Computed values

compound & symmetry & case & functional & remark & result \\
\hline
OsTe2Cl12 & P-1 & - & a test of r2SCAN+rVV10's magnetic order (no splitting calculated) & - & average altermagnetic spin splitting (HSE06) 0.000 eV \\
In3O4 & R3m & - & r²SCAN & - & formation energy -1.66 eV atom⁻¹ \\
NiScO2 & C2/m & - & r²SCAN & - & shear modulus 52 GPa; Young's modulus E 141 GPa \\
SrFeSi & P-6m2 & - & r²SCAN & - & B0 55 GPa \\
NiScAlS4 & Cm & - & r2SCAN+rVV10 & - & atomic volume 17.6 A^3/atom \\
MgVMo3N6 & P6322 & - & GGA-PBEsol & - & shear modulus 172 GPa; Young's modulus E 423 GPa \\
ScS2 & P21/c & - & r2SCAN+rVV10 & - & magnetization M 0.00 Bohr magnetons per atom \\
CaCl2F8 & P4/mcc & - & r2SCAN+rVV10 & - & B0 21 GPa \\
BaCuFeF6 & P21/c & - & r2SCAN+U & - & formation energy -2.85 eV atom⁻¹ \\
SrVO3 & P-3m1 & - & r²SCAN & - & ρ_calc 5.31 g/cm³; energy above the convex hull of competing phases 28 meV/atom; cohesive energy (E_coh) 6.01 eV atom⁻¹; total density of states (TDOS) at EF 0.25 per eV per atom \\
LaHfFe2 & P3m1 & - & r²SCAN & - & magnetization M 0.97 Bohr magnetons per atom \\
Cu3NiO6 & P21/m & - & r2SCAN+U & the magnetic order is undecided & magnetization M 0.00 Bohr magnetons per atom \\
Zr3Se5 & C2/m & - & r2SCAN+rVV10 & - & ρ_calc 5.80 g/cm³; energy above the convex hull of competing phases 4 meV/atom; cohesive energy (E_coh) 5.52 eV atom⁻¹; total density of states (TDOS) at EF 0.37 per eV per atom \\
ordered HgSn0.5Ge0.5As2 & I-4 & - & r2SCAN+rVV10 & - & formation energy -0.01 eV atom⁻¹ \\
Ni3Mo8N12 & P312 & j: 0.2, double counting: fixed, bands: r2scan, kelvin: 600 & r2SCAN+DMFT at 600 K with J = 0.2 eV and a fixed double counting & - & magnetic-ion share of the DMFT DOS at the gap edge where that share is smaller (0 if gapless or if a wide band sets the gap) 0.00 % \\
BiRh3S6 & P21 & - & r2SCAN+rVV10 & - & ρ_calc 6.35 g/cm³; energy above the convex hull of competing phases 40 meV/atom; cohesive energy (E_coh) 4.41 eV atom⁻¹ \\
Mn2Si & Fm-3m & - & r²SCAN & - & formation energy -0.13 eV atom⁻¹ \\
Sc2ZrO5 & P31m & - & r²SCAN & - & atomic volume 11.9 A^3/atom \\
SrCoPd & P-3m1 & - & r²SCAN & the magnetic order is undecided & largest atomic magnetic moment 1.98 μ_B; magnetisation μ0M 0.29 T; Fermi-level spin polarization magnitude 1 %; FM stabilisation energy against the most favourable competing order 0.0 meV per magnetic atom \\
CoHfSnO6 & P6322 & - & r2SCAN+U+rVV10 & - & magnetization M 0.00 Bohr magnetons per atom \\
Zr4PtSi4 & C2/m & (112) surface & r²SCAN & - & work function 4.23 eV \\
MgVCoPd5 & P4/mmm & - & GGA-PBEsol & - & largest atomic magnetic moment 1.56 μ_B; magnetisation μ0M 0.14 T; Fermi-level spin polarization magnitude 66 %; FM stabilisation energy against the most favourable competing order 14 meV per magnetic atom \\
Ca2RuO5 & P-1 & - & r²SCAN & - & atomic volume 13.0 A^3/atom \\
Zn8Se7S & C2 & - & HSE & - & calculated VBM–CBM gap 2.42 eV \\
Cu2VO3 & C2/m & - & r2SCAN+U & the magnetic order is undecided & largest atomic magnetic moment 0.83 μ_B; magnetisation μ0M 0.16 T; FM stabilisation energy against the most favourable competing order 0.0 meV per magnetic atom \\
ZnBe3Mo4N8 & Cm & - & GGA-PBEsol & - & formation energy -0.76 eV atom⁻¹ \\
VCo4H5 & I4/m & double counting: fixed, bands: pbesol, kelvin: 600 & PBEsol+DMFT at 600 K with a fixed double counting, paramagnetic & - & charge gap of the paramagnetic DMFT solution 0.0 eV; mass enhancement m*/m from DFT+DMFT 1.62; electronic specific heat coefficient γ per formula unit from dynamical mean-field theory 45.1 mJ/(mol K²); maximum single-axis long-lived local moment of the paramagnetic phase from DMFT 0.31 μ_B; maximum DMFT instantaneous local moment √⟨m_z²⟩ 1.85 μ_B \\
Lu2Co15Ru2 & P63/mmc & - & r²SCAN & - & B0 173 GPa \\
Hf2Ir6B & Fm-3m & - & r²SCAN & - & B0 300 GPa \\
AlTaO4 & I41/a & - & HSE & - & calculated VBM–CBM gap 5.29 eV \\
Lu4FeSbO10 & P21/c & - & r2SCAN+U & - & shear modulus 70 GPa; Young's modulus E 181 GPa \\
PtSO4 & Im-3m & - & HSE & - & calculated VBM–CBM gap 2.41 eV \\